Simulation summary

According to rev-vdW-DF2, the reaction SiFN(CH3)2* → SiN(CH3)2* + F* on Si/Ti-terminated C54-TiSi2(131) (axes a < b < c) has a Si-F distance in the transition state (breaking bond) of 2.20 Å, a magnitude of the transition state's imaginary frequency (rigid slab) of 143 cm-1, a net Bader charge on the adsorbate in the transition state of -0.70 e and a zero-point correction to the forward barrier of -0.01 eV.

At the ωB97M-V/SMD//B3LYP-D4 level, the first saddle point on the reaction path for Cd–Se bond rupture by HF in water-solvated Cd(OH)(H2O)2-SeH (cluster model for CdSe) (3 further explicit waters, etchant at 1 mol/L, a path on which the metal first binds the new group; at this point: Cd-F forms) shows a Cd-Se Wiberg bond order (bond to the leaving group) of 0.41, an intrinsic atomic orbital charge on the central Cd of 1.47 e and an intrinsic atomic orbital charge on the leaving Se of -0.78 e.

At the r2SCAN on HSE06 geometries level, an iridium-for-gallium substitution (Ir_{Ga}) in monoclinic ZnGaInO4 (P2/m) (Ga and Zn ordered in rows, charge 0, spin 1, about Cs symmetry, nucleus: Ga with 5 O at 1.91 to 2.04 Å, 3.12 Å from the atom with the most spin) shows a quadrupole coupling eQVzz/h of ⁶⁹Ga of 11.2 MHz and a net spin on the atom (in its Voronoi cell) of -0.002 electrons.

At the r2SCAN+rVV10//rev-vdW-DF2 level, SiH2Cl2 adsorbed on the Ni/Si-terminated (111) surface of NiSi precovered with 1.9 Me-amd per nm² (1.54 nm² cell, Me-amd: N,N'-dimethylacetamidinate) (remark: the same calculation in rev-vdW-DF2 missed its lab check on clean surfaces; an adsorbed state may be short-lived; the search may have missed a lower arrangement of the layer) shows an adsorption energy (negative if bound) of -0.54 eV.

At the PBEsol on HSE06 geometries level, interstitial sodium neighboring a nitrogen-for-oxygen substitution (Na_{i}–N_{O}) in alpha-quartz SiO2 (charge +1, spin 1/2, about C1 symmetry, nucleus: Si with 3 O at 1.59 to 1.63 Å and 1 N at 1.72 Å, 1.72 Å from the atom with the most spin) shows a net spin on the atom (in its Voronoi cell) of 0.005 electrons.

At the DD-r2SCAN level, a chromium-for-gallium substitution (Cr_{Ga}) in CuAu-type GaInAs2 (ordered alloy, lowest-energy configuration for each charge state) (remark: not checked against measurements) shows a relaxation volume (charge 0) of 0.3 Å³, a slope of the formation energy with tensile biaxial strain in the (001) plane (charge 0) of -48 meV/%, a slope of the formation energy with tensile strain under uniaxial stress along [100] of the tetragonal cell (charge 0, minimum over orientations) of -56 meV/% and a slope of the formation energy with tensile strain under uniaxial stress along [100] of the tetragonal cell (charge 0, maximum over orientations) of 9 meV/%.

At the PBEsol on r2SCAN geometries level, an extra Ni atom in hydrogenated amorphous carbon (a-C:H) with 36% H (charge 0, mean over cells' lowest sites) (remark: not checked against measurements; the glass is a bond-switching model) shows a solution energy (against bulk Ni) of 0.83 eV and a solution energy (against a free Ni atom) of -4.63 eV.

According to LAK on r2SCAN geometries, an O atom (bonded to 1 Ga and 2 Zn at 1.81 to 1.98 Å) in amorphous gallium-zinc oxide (1:1 Ga:Zn) (quenched, defect-free, sample ID 4) (remark: such values missed their lab check; a learned potential made the glass) has a quadrupole coupling C_Q of ¹⁷O of 4.96 MHz.

According to rev-vdW-DF2, Al(CH3)2ClI* → Al(CH3)ClI* + CH3* on the Al/Cu-terminated θ-CuAl2(101) surface (remark: this method missed its lab check; an earlier saddle may be higher) has an activation barrier from the adsorbed reactant of 0.77 eV.

According to rev-vdW-DF2//r2SCAN+rVV10, the removal of one surface atom as NH3(g) on clean ZrN(100) surface after uptake of 7.2 H atoms/nm² (lateral cell area of 0.84 nm²) (remark: not checked against measurements; a rebuilt layer, which a real surface needn't reach; an upper bound) has a removal energy (at the easiest site found, with any ligands taken from the surface) of 2.78 eV.

According to optB88-vdW on rev-vdW-DF2 geometries, an ordered monolayer of the alcohol C18H38O (R-OH → RO* + ½ H2, R = octadecyl) on clean NiAl(110) surface (remark: this kind of calculation missed its lab check) has a packing density with the lowest energy per molecule (out of 3.46 and 4.33) of 4.33 molecules/nm².

At the r2SCAN+rVV10 level, the etch step (*N)2(*NH)SiH + HF(g) + H2O(g) → (*N)(*NH)SiHF + *NH + H2O(g) (HF breaking the Si-N back bond (to *N), with H2O as the proton's relay) on Si-H/NH-terminated β-Si3N4(0001) at 6.0 and 6.0 nm⁻² respectively (periodic slab with a lateral area of 1.50 nm²) shows a length of the new Si-F bond in the product of 1.61 Å and a length of the new N-H bond in the product of 1.01 Å.

At the HSE06 ΔSCF on r2SCAN geometries level, a Zn atom (with a share of the trapped electrons; neighbours O at 1.98, 2.04 and 2.07 Å; nearest metal Zn at 2.60 Å; 1.57 Å from the defect) at an O vacancy (charge 0; the missing O was bonded to 4 Zn; nearest metals Zn at 1.6 Å, Zn at 1.9 Å, Zn at 1.9 Å, Zn at 3.0 Å and In at 3.6 Å) in amorphous mixed oxide of indium, gallium and zinc in the atomic proportions 1:1:4 (remark: not checked against measurements; a learned potential made the glass) shows a core-level Zn 2p binding-energy shift (relative to its element's mean in the defect-free film) of -0.18 eV.

At the TASK on r2SCAN+rVV10 geometries level, 2H-WS2 (P63/mmc) with Se on 2.08% of the S sites (7.7×10²⁰ cm⁻³) (bulk layered crystal, periodic array of neutral dopants, at the undoped r2SCAN+rVV10 lattice, no spin-orbit coupling) (remark: not checked against measurements) shows a band velocity relative to the undoped band's (corrected for the array's band folding, conduction band, at the level that one electron per dopant would reach) of 1, a spectral weight kept by the unfolded band (conduction band, at the level that one electron per dopant would reach) of 97 %, a share of the band on Se (conduction band, at the level that one electron per dopant would reach) of 0.7 % and a share of the band on the replaced atom before doping (conduction band, at the level that one electron per dopant would reach) of 0.5 %.

According to HSE, Er on Mo's site in 2H-MoTe2 (P63/mmc) (remark: the carriers may be the host's own; not checked against measurements; 4f levels left out) has a transition level above valence band (0/-1) of 0.40 eV, a transition level below conduction band (0/-1) of 0.81 eV, a transition level above valence band (-1/-2) of 0.74 eV and a transition level below conduction band (-1/-2) of 0.47 eV.

At the HSE level, a germanium-for-zirconium substitution neighboring a carbon-for-oxygen substitution (Ge_{Zr}–C_{O}) in monoclinic ZrO2 (P21/c) (charge +1, spin 1/2, on the O site with 4 Zr at a mean 2.21 Å, about C1 symmetry, nucleus: Zr with 7 O at 2.01 to 2.43 Å, 3.39 Å from the atom with the most spin) (remark: this charge is never the stable one) shows a quadrupole coupling eQVzz/h of ⁹¹Zr of -39.8 MHz, a field-gradient asymmetry η of 0.27, a net spin on the atom (in its Voronoi cell) of 0.007 electrons, a net s spin on the atom (in its PAW sphere) of 0.001 electrons, a net p spin on the atom (in its PAW sphere) of 0.001 electrons and a net d spin on the atom (in its PAW sphere) of 0.004 electrons.